First-principles data

DFT (PBE) gives Sc substituting for Zr in ZrTiSi4 [Amm2] (11.1% Sc) a density of states within about 0.4 eV of the Fermi energy of 0.271 states/eV per atom.